First-principles data

Formula & Symmetry & System & Theory & Calculated energy band gap [eV] & expt. \\
\hline
stannite Cu₂ZnGeSe₄ & I4̄2m & -2.4% uniaxial strain along [100] & PBEsol0 & 1.54 & unstrained Cu2ZnGeSe4 (tetragonal): band gap 1.63 eV \\
KYSeS & C2/m & - & r²SCAN & 2.52 & - \\
AgNCO & P2₁/m & - & HSE06+D3(BJ) & 4.46 & - \\
Hf₂Zr₃VN₆ & P6̄2m & - & HSEsol & 0.00 & - \\